Calculated properties

| Formula | Space group | Method | Result |
|---|---|---|---|
| Pm-3m LuMg(110) on P63mc GaN(11-20) | - | r2SCAN+rVV10 | shortest interfacial contact distance 2.18 Å; interfacial dipole energy -0.452 eV |
| Fm-3m CaS(100) on Pnma SrZrO3(001), fit 3 | - | r2SCAN+rVV10 with HSE06 band edges | valence band offset (film relative to the substrate) 1.88 eV; conduction band offset (film relative to the substrate) -0.0299 eV |
| Pmc21 ScAlN2(010) [wurtzite (10-10)] on I-42d CuInSe2(110), fit 2 | - | r2SCAN+rVV10 | ideal work of separation 1.30 J/m²; shortest interfacial contact distance 1.89 Å; interfacial dipole energy -1.89 eV |
| WO3 | No. 227 | DFT (r2SCAN) | magnetic moment 0.00 Bohr magnetons per atom |
| P63/mmc BN(0001) on F-43m ZnTe(110) | - | r2SCAN+rVV10 with HSE06 band edges | valence band offset (film relative to the substrate) -1.21 eV; conduction band offset (film relative to the substrate) 2.27 eV |
| BiMg2InO6 | No. 146 | DFT (r2SCAN) | mean atomic volume 11.8 Å³ per atom |
| R-3m Sb(0001) on P21/c NdCuS2(001) | - | r2SCAN+rVV10 | shortest interfacial contact distance 2.66 Å; interfacial dipole energy -0.111 eV |
| P63mc CdS(10-10) on Pnnm InS(010) | - | r2SCAN+rVV10 with HSE06 band edges | valence band offset (film relative to the substrate) -0.419 eV; conduction band offset (film relative to the substrate) -0.116 eV |